Calculations on a neutral Ag vacancy in AgMgF3 [Pnma] (Ag-rich) with r²SCAN+rVV10 yield a defect formation enthalpy ΔHf of 1.51 eV.
With r²SCAN+rVV10, we obtain for the neutral ruthenium vacancy in Rb2RuONI5 [Pnma] (μ_Ru at the Ru-rich limit) a defect formation enthalpy ΔHf of 3.25 eV.
Calculations on the neutral tellurium vacancy in Ag2ZnGeTe4 [I-4] (μ_Te at the Te-rich limit) with r²SCAN+rVV10 yield a defect formation enthalpy ΔHf of 1.82 eV.
With r²SCAN+rVV10, we obtain for the neutral aluminum vacancy in HgAl2Te4 [I-4] (μ_Al at the Al-rich limit) a defect formation enthalpy ΔHf of 2.89 eV.
With DFT-r2SCAN, we obtain for a neutral N vacancy in Ti4N3 [C2/m] (N-rich) a defect formation enthalpy ΔHf of 3.89 eV.
With DFT-r2SCAN, we obtain for the neutral oxygen vacancy in alpha-tungsten trioxide [P4/nmm] (μ_O at the O-rich limit) a defect formation enthalpy ΔHf of 2.18 eV.
Calculations on the neutral barium vacancy in Ba6Ag5 [Immm] (μ_Ba at the Ba-rich limit) with DFT-r2SCAN yield a defect formation enthalpy ΔHf of 0.86 eV.
With DFT-r2SCAN, we obtain for a neutral Cd vacancy in KAuCd3 [Cmcm] (Cd-rich) a defect formation enthalpy ΔHf of 0.65 eV.
With DFT-r2SCAN, we obtain for the neutral aluminum vacancy in AlCrO3 [R-3] (μ_Al at the Al-rich limit) a defect formation enthalpy ΔHf of 9.52 eV.
With r²SCAN+U, we obtain for the neutral vanadium vacancy in Mn5V4O12 [C2/c] (μ_V at the V-rich limit) a defect formation enthalpy ΔHf of 3.61 eV.
With DFT-r2SCAN, we obtain for the neutral nitrogen vacancy in Fe3NiN [Pm-3m] (μ_N at the N-rich limit) a defect formation enthalpy ΔHf of 0.50 eV.
Calculations on the neutral rhodium vacancy in HgRh2S4 [Fd-3m] (μ_Rh at the Rh-rich limit) with DFT-r2SCAN yield a defect formation enthalpy ΔHf of 4.18 eV.